{"compound": "AgLiS", "space_group": "#63", "method": "DFT-PBEsol", "volume [Å³ per atom]": 18.4}